Computed values

Crystal  System  Method  Stockholder (Hirshfeld) charge on Ga [e]  q_Hirshfeld of each terminal H on the central Ga [e]  Hirshfeld charge on the hexamethyldisilazide ligand [e]
gaseous GaH2(hmds)  name: (bis(trimethylsilyl)amido)dihydridogallium  ωB97X-D3(BJ)  0.46  -0.12  -0.22